Calculated properties

| crystal | symmetry | case | method | remark | orientationally averaged effective hole mass (harmonic average) [m₀] | lab value |
|---|---|---|---|---|---|---|
| C6H14N2Te10 | P-1 | - | r2SCAN+D4 | doubtful | 1.195 | - |
| Br4CN2S3 | Pna21 | at 2 GPa | rVV10 | - | 2.155 | - |
| gallium telluride Ga2Te3 | I41md | - | r2SCAN | - | 0.347 | Ga2Te3 (α, cubic, F-43m): hole mass 0.23 m_e |
| CsRb2MnO4 | I-42m | - | r2SCAN | doubtful | 5.202 | - |